Simulation summary

Formula	Case	Theory	Remark	Result
arsenic–rubidium neutral-atom pair in isolation	lowest electronic state found, relative to the separated-atom limit	scalar-relativistic r²SCAN	not checked against measurements	pair interaction energy at an interatomic distance of 2.2 Å 1.522 eV; pair interaction energy at an interatomic distance of 2.4 Å 0.180 eV; pair interaction energy at an interatomic distance of 2.6 Å -0.582 eV; pair interaction energy at an interatomic distance of 2.8 Å -0.932 eV
O-deficient site (V_O) with added N close to the a-SiO2/a-InGaZnO4 interface	distance from interface 1 into the amorphous InGaZnO4: 2.2 Å	TASK	one site in one model; the glass itself may hold the carrier; includes a wider rearrangement of the stack; the same calculation in HSE06 missed its lab check	thermodynamic transition level ε(+2/-1) relative to the valence band maximum of amorphous InGaZnO4 0.91 eV
scandium-doped wurtzite GaN (45.8% of cation sites)	zero stress, single Ga26Sc22N48 SQS, homogeneous polarization switching via the nonpolar h-BN-like phase	LDA	-	spontaneous polarization Ps (half the switched charge along c) 108.4 μC cm⁻²
the reaction Al(C2H5)3* → Al(C2H5)2* + C2H5* on Al/Ni-terminated NiAl(110) precovered with 1.8 (Cp) per nm²	1.64 nm² cell	RPBE//rev-vdW-DF2	only an estimate, as no saddle converged; the reactant is unbound in this method, so this means little	activation barrier relative to the adsorbed reactant 0.04 eV
a-In-Ga-O (cation ratio In:Ga = 1:1)	O atom (bonded to 2 In and 1 Ga; 2.86 Å from the defect) at an O vacancy holding one H (charge +1; as H on metal; the missing O was bonded to 1 In and 2 Ga; nearest metals Ga at 1.7 Å, In at 2.2 Å, Ga at 2.8 Å, In at 3.4 Å and Ga at 3.6 Å)	r2SCAN	not checked against measurements; a learned potential made the glass; includes a lasting rearrangement of the glass; without the cell's charged background, about 0.2 eV higher per unit of positive charge; with the core hole its sign may differ	O 1s BE shift (initial state only) vs. mean O BE of the defect-free film -0.43 eV; ΔEB(O 1s, initial state) with respect to the same site in the defect-free cell -0.28 eV
reaction C2* → 2 C* on Si-terminated HfSi(210) (axes b < c < a)	-	harmonic transition-state theory on rev-vdW-DF2	this method missed its lab check on barriers; the surface itself rearranges; the saddle has no imaginary mode on a rigid slab; a lower minimum than the products' lies just after the saddle	log10 of the reverse rate constant in s⁻¹ at 300 °C, per site at unit coverages 9.9
gas-phase reaction Al(CH3CH(CH2)CH3)2(EtCp) → Al(CH3CH(CH2)CH3)2 + EtCp	-	PBE0-D3(BJ)	not checked against measurements	reaction enthalpy ΔrH at T = 298 K 324.4 kJ/mol; reaction entropy ΔS at T = 298 K and p = 1 bar 209 J/(mol K)
reaction H2O + GeF(OH)2(OSiH3) → SiH3(OH) + GeF(OH)3 in aqueous solution	1 M in pure H2O, no dissociation, no explicit solvent waters	r²SCAN-D4/SMD//B3LYP-D4	checked against only a few measurements	Gibbs free energy of reaction at 25 °C -5.0 kJ/mol
Si–Si oxidation by HO2⁻(aq) in silicon modeled as the SiH(SiH3)F-SiH3 cluster	explicit solvation by 3 extra waters, 1 molar etchant, oxidation in more than one elementary step	DLPNO-CCSD(T)/CBS//B3LYP-D4 plus ωB97M-V/SMD solvation	this method missed its lab check; rough, as its top isn't a saddle	free energy of activation ΔG_act (25 °C, max. rise from reactants or any prior minimum, even off-path) 33.8 kJ/mol; log10 of the Eyring rate constant per bond (s⁻¹) at 25 °C and 1 M etchant 6.9
clean monoclinic HfO2(-111) surface	surface Hf atom (bonded to H and 6 O; 1.3 Å below the adsorbate-free surface's top heavy atom) beside reacted SiH3(NiPr2) (split into C6H16NSi (on O) and H (on Hf)), 0.76 nm⁻² coverage	HSE06 ΔSCF on r²SCAN+rVV10 geometries	its lab check passed, but had no case like this; its calibration, in a metal, may not carry over; other products may be lower; less sure for a transition metal in a compound	Hf 4f7/2 XPS peak position on a binding-energy scale zeroed at the adsorbate-free surface's vacuum level and calibrated with one measured line 21.25 eV
Co adatom on a free-standing 1H-WS2 monolayer with a nearest-neighbour S divacancy in the top layer	at the site where it settles coming from above, 79 atoms per repeat unit of the sheet	HSE06+rVV10 on r²SCAN+rVV10 geometries	-	HOMO energy relative to the vacuum level on the atom's side -5.80 eV; LUMO energy relative to the vacuum level on the atom's side -4.29 eV
a shorted capacitor of wurtzite GaN (0001) between Cr(110) electrodes	8 cation planes thick, bcc Cr strained to fit the film, single domain	RPBE on r²SCAN+rVV10 geometries	not checked against measurements; an interface reacted; sensitive to spin; carriers spilled into the film in r2SCAN+rVV10, so barriers and fields reflect a pinned band edge, not the interface	out-of-plane electric field Ez inside the film (negative if antiparallel to P) 7.9 MV/cm
cleavage of the MoHCl3–H bond in gas-phase MoH2Cl3	-	ωB97M-V//ωB97X-D3(BJ)	not checked against measurements	BDE at 0 K 1.87 eV
gaseous InF3(PMe3)	name: trifluoro(trimethylphosphine)indium	ωB97M-V//ωB97X-D3(BJ)	-	In(5s) character of the attached electron's orbital at the anion's equilibrium geometry 46 %; In(5p) character of the attached electron's orbital at the anion's equilibrium geometry 26 %; F(2p) character of the attached electron's orbital at the anion's equilibrium geometry 20 %; contribution from outside the free atoms' occupied shells to the extra electron's orbital in the optimised anion 5 %; root-mean-square radius of the excess electron's orbital at the optimized anion geometry 1.9 Å
bare Mo(110)	C atom (bonded to 2 O, and to 2 Mo of the surface) of intact adsorbed CO2, coverage 0.89 per nm²	r²SCAN+rVV10	at best metastable, as a reacted form is lower	bond length d(C-O) 1.35 Å; distance from C to the nearest surface Mo atom 2.10 Å; distance from C to the farthest surface Mo atom bonded to it 2.22 Å; height above the topmost non-hydrogen atom of the adsorbate-free surface 1.5 Å
Rh(111) (clean surface)	surface Rh atom (bonded to 9 Rh, and to Si of the adsorbate; level with the adsorbate-free surface's top heavy atom; one of 2 alike) beside reacted SiBr4 (split into BrSi (on Rh) and 3 × Br (on Rh)), 1.01 nm⁻² coverage	r²SCAN+rVV10	other products may be lower	d_min(Rh–Rh) 2.62 Å; longest Rh–Rh bond 2.82 Å; distance from surface Rh to the bonded Si atom of the adsorbate 2.24 Å
tetragonal polymorph of Hf0.5Zr0.5O2 (P42/nmc) with titanium replacing 6.25% of the host cations	lattice-matched to the polar phase's (001) plane under -1% biaxial strain, own minimum-energy orientation, cation disorder from a single Hf15Zr15Ti2O64 SQS	r²SCAN+rVV10	this method missed its lab check	energy relative to the polar orthorhombic Pca2_1 film 44.1 meV per formula unit
short-circuited Ta(110)/Pca2_1-Hf0.5Zr0.5O2(001)/Ta(110) heterostructure	single-domain cation-ordered film of 8 cation layers, sharp interfaces, bcc Ta electrodes strained to the film lattice, P relative to cubic fluorite	PBEsol on r²SCAN+rVV10 geometries	not checked against measurements	out-of-plane electric field Ez inside the film (negative if antiparallel to P) 1.7 MV/cm
amorphous phase of In-Ga-Zn-O with 3:1:1 cation stoichiometry	In atom (bonded to 6 O; 3.75 Å from the defect) at an O vacancy holding two H (charge 0; as two H on metals; the missing O was bonded to 1 In and 3 Zn; nearest metals Zn at 1.9 Å, Zn at 2.1 Å, In at 2.1 Å, Zn at 2.8 Å and Zn at 3.3 Å)	LAK on r²SCAN geometries	such values missed their lab check, which had only other elements; a learned potential made the glass; the sign means little, as η is near 1	¹¹⁵In quadrupolar coupling constant C_Q 210 MHz
NaCl-type SnAs	(001)-oriented single crystal, current direction [110], completely diffuse boundary scattering at the surfaces	r²SCAN + a Boltzmann size-effect model	not checked against measurements; its bulk resistivity comes from a calculation that missed its lab check; the phonons aren't converged	square-wire resistivity at 295 K and 5 nm linewidth 30.4 μΩ·cm; square-wire resistivity at 295 K and 10 nm linewidth 19.6 μΩ·cm; square-wire resistivity at 295 K and 20 nm linewidth 14.2 μΩ·cm
fluorinated (-111) facet of m-ZrO2 carrying 18.0 F per square nanometre	ligand transfer F* + AlCl(CH3)2 → CH3* + AlFCl(CH3), which hands CH3 to a top Zr atom (originally bonded to 5 F and 3 O), 1.33 nm² surface cell	transition-state theory on r²SCAN+rVV10	this method missed its lab check on barriers; a higher saddle may lie on the way; a lower path may exist; the barrier may be largely the molecule's release from another site; the products lie above the transition state; the starting site has a lower form; the surface is metastable, as it has a lower form	log10 of the rate per empty site in s⁻¹ for gas-phase reactant at 1 Torr crossing the barrier at 350 °C -0.4; log10 of the unimolecular rate constant in s⁻¹ at 150 °C, adsorbed state to transition state -3.3; log10 of the unimolecular rate constant in s⁻¹ at 250 °C, adsorbed state to transition state -0.4; log10 of the unimolecular rate constant in s⁻¹ at 350 °C, adsorbed state to transition state 1.5
Al(C2H5)3I* dissociation into Al(C2H5)2I* and C2H5* on the Al/Sc-terminated Al3Sc(111) surface	-	RPBE//rev-vdW-DF2	no saddle, as the path falls straight to the products	maximum energy along the proposed reaction path, relative to the adsorbed reactant 0.54 eV
α-MoSi2	B_Si defect	r2SCAN	not checked against measurements	P_min, lowest principal value of the elastic dipole tensor Pij (P > 0 for expansion) -9.2 eV; intermediate eigenvalue of the elastic dipole tensor (positive for lattice expansion) -9.2 eV; largest eigenvalue of the defect force-dipole tensor (positive when the defect expands the lattice) -3.7 eV
HfCl4 adsorbed on monolayer MoS2 (freestanding)	intact molecule, surface coverage 0.72 nm^-2	RPBE-D3//r²SCAN+rVV10	not checked against measurements	E_ads (negative for stable adsorption) -0.49 eV